compound  space group  system  theory  remark  result
CH₃NH₂(ads) → CH₃NH(ads) + H(ads) on Si-terminated Mo₅Si₃(110)  -  -  harmonic transition-state theory on r²SCAN+rVV10//rev-vdW-DF2  the same calculation in rev-vdW-DF2 missed its lab check on barriers  log10 of the forward rate constant in s⁻¹ (200 °C) 5.2; log10 of the forward rate constant in s⁻¹ (300 °C) 6.4; log10 of the forward rate constant in s⁻¹ (400 °C) 7.3; log10 of the backward rate constant in s⁻¹ (300 °C, per site at unit coverages) -2.0; log10 of the reaction probability per collision from the gas (300 °C) -0.8
non-crystalline In–Ga–Zn oxide with [In]:[Ga]:[Zn] = 10:1:1  -  O atom (bonded to 3 In and 1 Ga; 2.61 Å from the defect) at an O vacancy with one H 3.3 Å away (charge -1; as H on metal; the missing O was bonded to 2 Ga and 1 Zn; the metals nearest to the vacant site are Ga at 1.6 Å, In at 2.0 Å, Ga at 2.2 Å, Zn at 3.3 Å and In at 3.7 Å)  LAK on r²SCAN geometries  such values missed their lab check; a learned potential made the glass; it may ionize in a larger cell; metals trap two of the electrons, and in HSE06 such forms are almost never as stable as charge +1; includes a lasting rearrangement of the glass  quadrupole coupling C_Q of ¹⁷O -3.63 MHz
titanium mononitride (TiN)  No. 225  densely packed B-step with triangular microfacets on the N termination of the (111) surface, 1 ML high, unreconstructed  RPBE on rescaled PBEsol geometries  not checked against measurements; a single point with large forces left, so relaxing it would change the energy; may include a rearrangement that the flat terrace's cell can't make; the unreconstructed terrace may be unstable against steps; fitted to a few narrow terraces  step-step repulsion coefficient A (in an energy per length of A/w² for terraces of width w) 3573 meV Å
the gas-phase oxidative addition Ir(C2H4)Cp + Cl2 → Ir(C2H4)CpCl2  -  -  CCSD(T)//ωB97X-D3(BJ)  the same calculation in ωB97M-V missed its lab check on transition metals' reaction enthalpies  reaction enthalpy at 298 K -365.9 kJ/mol
gaseous OsI  -  name: osmium monoiodide  binary-encounter-Bethe (BEB) theory on G0W0 levels//ωB97X-D3(BJ)  not checked against measurements  electron-impact ionization rate coefficient (Maxwellian electrons, kT = 2 eV) 1.2e-15 m³/s; electron-impact ionization rate coefficient (Maxwellian electrons, kT = 3 eV) 7.1e-15 m³/s; electron-impact ionization rate coefficient (Maxwellian electrons, kT = 5 eV) 3.4e-14 m³/s; electron-impact ionization rate coefficient (Maxwellian electrons, kT = 10 eV) 1.3e-13 m³/s
*NH₃ + *I → *NH₂ + *HI on the mixed Co/Si-terminated CoSi₂(110) surface  -  -  rev-vdW-DF2  this method missed its lab check  activation barrier from the separately adsorbed reactants 1.43 eV
titanium aluminide (TiAl)  No. 123  L1₀ lattice, sheared in the [112̄] direction on the (111) plane, remaining stresses relaxed  r2SCAN  run without spin, though a magnetic state lies lower at the highest stress  strain energy (at 1.4% shear strain) 0.5 meV/atom; strain energy (at 3.5% shear strain) 3.4 meV/atom; strain energy (at 7% shear strain) 12.6 meV/atom; strain energy (at 10.5% shear strain) 25.7 meV/atom
H-terminated 4H-SiC(0001̄) (one H per top C atom) after adsorption of 6.1 HCl per nm²  -  removal of one surface atom as CCl4(g), 0.98 nm² surface cell  r²SCAN+rVV10  not checked against measurements; a rebuilt layer, which a real surface needn't reach; an upper bound; on the hexagonally stacked one of this polytype's two terraces  removal energy (at the easiest site found, with any ligands taken from the surface) 10.46 eV
reaction Ru(C6H6)(chd)* → Ru(chd)* + C6H6* on Ru(10-15) precovered with 11.8 H per nm²  -  1.69 nm² cell, chd: 1,3-cyclohexadiene  rev-vdW-DF2  -  Ru-C distance in the transition state (breaking bond) 2.41 Å; magnitude of the transition state's imaginary frequency (rigid slab) 310 cm-1; net Bader charge on the adsorbate in the transition state -0.11 e; zero-point correction to the forward barrier -0.04 eV
zinc-blende gallium(III) arsenide  No. 216  substitutional Cu on the Ga site neighboring substitutional Sn on the Ga site, lowest-energy structure taken separately for each charge  DD-r²SCAN  -  lowest principal value of the elastic dipole (positive if it expands the crystal) (charge 0) -1.2 eV; middle principal value of the elastic dipole (positive if it expands the crystal) (charge 0) 4.6 eV; highest principal value of the elastic dipole (positive if it expands the crystal) (charge 0) 5.0 eV
amorphous In-Ga-Zn oxide (In:Ga:Zn = 4:1:1)  -  O atom (bonded to 1 In, 1 Ga and 2 Zn at 1.90 to 2.14 Å), defect-free, quenched sample 7  LAK on r²SCAN geometries  such values missed their lab check; a learned potential made the glass  quadrupole coupling C_Q of ¹⁷O 2.74 MHz
subsurface C interstitial in Mo(100)  -  1.3 C/nm², most stable site at a depth of 2.15–4.3 Å  rev-vdW-DF2  this method missed its lab check on pure metals  absorption energy (C taken from gaseous CH4 minus 2 H2, negative if exothermic) 2.06 eV; energy relative to C on the surface 2.32 eV
reaction 3/7 Mo5Si3(s) + SiH3CH3(g) → 8/7 MoSi2(s) + MoC(s) + 3 H2(g)  -  -  RPBE//rev-vdW-DF2  not checked against measurements  electronic reaction energy 0.47 eV; reaction free energy with each gas at 1 bar (200 °C) -0.71 eV; reaction free energy with each gas at 1 bar (300 °C) -0.89 eV; reaction free energy with each gas at 1 bar (400 °C) -1.07 eV
near-interfacial V_O (H added) in Si₄O₅N₂/Si(001)  -  4.7 Å deep in a-Si₄O₅N₂, measured from interface 1  HSE06  one site in one model; not checked against measurements  binding energy (positive if bound) relative to a free H atom (charge 0 before and after) 3.06 eV; binding energy (positive if bound) relative to a free H atom (Fermi level at mid-gap of Si) 3.06 eV; binding energy (positive if bound) relative to a free H atom (Fermi level at the CBM of Si) 3.06 eV
am-Ga₂O₃  -  O atom (bonded to 3 Ga; 3.04 Å from the defect) at an O vacancy (charge +2; the missing O was bonded to 3 Ga; nearest metals Ga at 2.1 Å, Ga at 2.2 Å, Ga at 3.0 Å, Ga at 3.1 Å and Ga at 3.3 Å)  HSE06 on r²SCAN geometries  such values missed their lab check; a learned potential made the glass  quadrupole coupling C_Q of ¹⁷O 3.97 MHz
TaBr₅(ads) on TaSi₂(101̄2) with Si termination and a precoverage of 11.8 Si/nm²  -  surface cell area 1.53 nm²  r²SCAN+rVV10//rev-vdW-DF2  the same calculation in rev-vdW-DF2 missed its lab check on clean surfaces  adsorption energy (negative if bound) -1.66 eV
Ge(100) 2×1 with both atoms of every dimer bearing one H, and F in place of 4.7 H per nm²  -  reaction H(surface) + HF(g) → F(surface) + H2(g), 1.28 nm² surface cell  HSE06//r²SCAN+rVV10  r2SCAN+rVV10 missed its lab check on metals  mean reaction energy (from zero up to this coverage) -0.12 eV; mean reaction energy (from 3.1 per nm² up to this coverage) -0.02 eV
non-crystalline In–Ga–Zn oxide with [In]:[Ga]:[Zn] = 2:3:1  -  In atom (bonded to 6 O; 3.65 Å from the defect) at an O vacancy holding one H (charge -1; as H on metal; the missing O was bonded to 1 In and 2 Ga; nearest metals Ga at 1.7 Å, In at 1.8 Å, Ga at 2.1 Å, Ga at 3.0 Å and Ga at 3.5 Å)  HSE06 on r²SCAN geometries  such values missed their lab check, which had only other elements; a learned potential made the glass; the structure isn't a minimum in HSE06; metals trap two of the electrons, and in HSE06 such forms are almost never as stable as charge +1; includes a lasting rearrangement of the glass  quadrupole coupling C_Q of ¹¹⁵In 214 MHz
bare (111)-oriented nickel surface  -  surface Ni atom (bonded to H and 9 Ni, and to N of the adsorbate; 0.2 Å above the adsorbate-free surface's top heavy atom) beside the adsorbed product of the step N2H4 → NHNH2* + H* (N2H4 dissociates at a bond to H), areal coverage of 1.20 per square nanometer  r²SCAN ΔSCF on r²SCAN+rVV10 geometries  its calibration, in a metal, may not carry over; the product may have lower forms; about the mean of a spin-split line  core-level Ni 2p3/2 binding energy (from the Fermi level, calibrated to one measured line) 852.31 eV
indium zinc oxide (amorphous, 1 In per 2 Zn)  -  In atom (bonded to 6 O; 2.87 Å from the defect) at interstitial H (charge +1; as a hydroxyl; nearest metals Zn at 2.3 Å, In at 2.5 Å, In at 2.6 Å, In at 2.8 Å and In at 2.9 Å)  r2SCAN  not checked against measurements; a learned potential made the glass; without the cell's charged background, about 0.2 eV higher per unit of positive charge; with the core hole its sign may differ  initial-state In 1s binding-energy shift (relative to its element's mean in the defect-free film) -0.24 eV; initial-state In 1s binding-energy shift (relative to the same atom without the defect) 0.08 eV
baddeleyite-type hafnium dioxide  -  substitutional Si on the Hf site neighboring H at an interstitial site, μ_tot(q = +1) = 0 μB, μ_tot(q = 0) = 1 μB  r2SCAN  one charge is never the lowest (negative U); one vibration describes it poorly; the host also self-traps holes; from an extrapolated curve; such barriers missed their lab check, and real ones can be far lower  Marcus capture barrier (hole capture at charge 0) 0.16 eV
ferroelectric orthorhombic zirconium oxide  -  substitutional Li on the Zr site  DD-RSH-CAM  -  transition level above valence band (+2/+1) 1.66 eV; transition level below conduction band (+2/+1) 4.82 eV; transition level above valence band (+1/-1) 1.97 eV; transition level below conduction band (+1/-1) 4.51 eV
nickel monoaluminide (NiAl)  No. 221  substitutional K on the Al site  RPBE on r²SCAN geometries  not checked against measurements  solution energy (against bulk K and bulk Al) 6.05 eV
magnesium-doped InAlP₂ (P-4m2) containing 3.4×10²⁰ cm⁻³ of substitutional Mg_In (3.12% of that sublattice)  -  chemically ordered alloy, periodic neutral impurities, r2SCAN lattice of the undoped host, spin-orbit coupling neglected  TASK on r²SCAN geometries  the same calculation in HSE06 missed its lab check; the band edge that is followed isn't the host's outermost in this method  calculated change in the band gap (undoped host with as many holes in jellium) 0.016 eV